Computed values

crystal	space group	case	method	substitution energy [eV]
trigonal Sr₂RuGa₆	P3̄	In-on-Ga substitution (In_{Ga}), 1 of 18 replaced	HSE06	0.27